{"formula": "fluorite calcium fluoride", "case": "Pb on the Ca site (Pb_{Ca})", "xc": "DD-RSH-CAM", "minimum Pb–F interatomic distance in charge state -3 [Å]": 2.50, "displacement of Pb from the lattice site in charge state -3 [Å]": 0.72, "minimum Pb–F interatomic distance in charge state -4 [Å]": 3.05, "displacement of Pb from the lattice site in charge state -4 [Å]": 0.75}
{"formula": "alpha-AlF3", "sg": "R-3c", "case": "Pb on Al's site", "xc": "DD-RSH-CAM", "minimum Pb–F interatomic distance in charge state +1 [Å]": 1.98, "displacement of Pb from the lattice site in charge state +1 [Å]": 0.01, "minimum Pb–F interatomic distance in charge state 0 [Å]": 2.11, "displacement of Pb from the lattice site in charge state 0 [Å]": 0.01, "minimum Pb–F interatomic distance in charge state -1 [Å]": 2.26, "displacement of Pb from the lattice site in charge state -1 [Å]": 0.32}